DFT results

vacancy of W beside O on Se's site in free-standing monolayer 2H-WSe2 by rev-vdW-DF2 (remark: not checked against measurements) -> formation energy when neutral (from O2 gas, bcc W and solid Se) 2.98 eV
vacancy of S beside a vacancy of S across the layer in free-standing monolayer SnS (puckered) by r²SCAN+rVV10 (remark: not checked against measurements) -> E_form of the neutral defect relative to bulk α-S 4.14 eV, zero-charge formation energy in Sn-rich growth conditions 2.60 eV, zero-charge formation energy in S-rich growth conditions 4.14 eV
(NH₃)_S in free-standing monolayer 2H-MoS₂ by r²SCAN+rVV10 (remark: the same atoms are lower as another defect; a lower bound, as the guest's own compounds aren't counted; not checked against measurements) -> formation energy of the neutral defect under Mo-rich conditions, with N from N₂ gas and H from H₂ gas 0.32 eV, formation energy of the neutral defect under S-rich conditions, with N from N₂ gas and H from H₂ gas 1.71 eV
Ni adatom on free-standing monolayer InSe by r²SCAN+rVV10 (remark: the same atoms are lower as another defect; not checked against measurements) -> formation energy for charge state q = 0, with μ_Ni from face-centered cubic Ni 2.69 eV
Cu-for-S substitution in a freestanding 2H-phase WS₂ monolayer by HSE06 (remark: a lower bound, as the guest's own compounds aren't counted; not checked against measurements) -> E^f(q = 0) at the W-rich limit, Cu chemical potential set by bulk fcc Cu 2.41 eV, E^f(q = 0) at the S-rich limit, Cu chemical potential set by bulk fcc Cu 3.78 eV
Fe interstitial within a freestanding 1T-SnS₂ monolayer by HSE06 (remark: the same atoms are lower as another defect; a hybrid suits the metal reservoir poorly; not checked against measurements) -> zero-charge defect formation energy, bcc iron metal reservoir 1.39 eV
adjacent O_B + H_ads pair in freestanding 1L h-BN by HSE06 (remark: the same atoms are lower as another defect; depends on the cell's size; not checked against measurements) -> formation energy when neutral (from O2 gas, H2 gas and α-B) 5.46 eV
Nb on Hf's site beside a vacancy of S in free-standing monolayer 1T-HfS2 by HSE06 (remark: depends on the cell's size; a lower bound, as the guest's own compounds aren't counted; not checked against measurements) -> E_f (q = 0, Hf-rich, μ_Nb = μ(bcc Nb)) 2.74 eV, E_f (q = 0, S-rich, μ_Nb = μ(bcc Nb)) 0.08 eV
an adatom of C on free-standing monolayer 1T-PtSe2 by rev-vdW-DF2 (remark: depends on the cell's size; the same atoms are lower as another defect; not checked against measurements) -> formation energy when neutral (from graphite) 4.04 eV
free-standing 2H-MoTe₂ monolayer with an adsorbed Si atom by HSE06 (remark: the same atoms are lower as another defect; not checked against measurements) -> formation energy when neutral (from diamond-structure Si) 3.46 eV
O_Se defect in a free-standing 1T-HfSe₂ monolayer by HSE06 (remark: a lower bound, as the guest's own compounds aren't counted; not checked against measurements) -> energy of formation when neutral, hafnium-rich, taking oxygen from O₂ gas -4.90 eV, energy of formation when neutral, selenium-rich, taking oxygen from O₂ gas -2.58 eV
H-adatom-decorated Ti_Mo in isolated 1L 2H-MoSe₂ by HSE06 (remark: the same atoms are lower as another defect; a lower bound, as the guest's own compounds aren't counted; not checked against measurements) -> E_f(q = 0) (Mo-rich, Ti from hcp Ti, H from H₂ gas) 0.15 eV, E_f(q = 0) (Se-rich, Ti from hcp Ti, H from H₂ gas) -2.16 eV